First-principles data

DFT (r2SCAN) run on cubic RhPdAuSn intermetallic (F-43m, cubic) finished: volume = 16.4 Å³/atom